Simulation summary

When the Mo vacancy on bcc Mo(110) (ideal cut) is calculated with DFT-PBEsol (remark: not checked against measurements), the formation energy relative to the bulk is 1.54 eV.